{"formula": "TiTaW2", "sg": "F-43m", "xc": "DFT-r2SCAN", "absorption cross section per particle volume (C_abs/V) for a small sphere immersed in water, 400 to 700 nm [μm²/μm³]": 13, "absorption cross section per particle volume (C_abs/V) for a small sphere immersed in water, 700 to 1350 nm [μm²/μm³]": 6.6}
{"formula": "La2MgPd4Sn3", "sg": "P-4m2", "xc": "DFT-r2SCAN", "absorption cross section per particle volume (C_abs/V) for a small sphere immersed in water, 400 to 700 nm [μm²/μm³]": 24, "absorption cross section per particle volume (C_abs/V) for a small sphere immersed in water, 700 to 1350 nm [μm²/μm³]": 7.7}